Simulation summary

We ran r²SCAN+rVV10 on a (10-11)-oriented surface of ordered CdSe0.8S0.2 (P3m1, #156) (remark: perhaps lowered by a distortion) and found that its specific surface energy is 0.52 J/m².
When a (001)-oriented surface of CdGe3O7 (C2, #5) is calculated with DFT-r2SCAN (remark: may be polar), the specific surface energy is 2.05 J/m².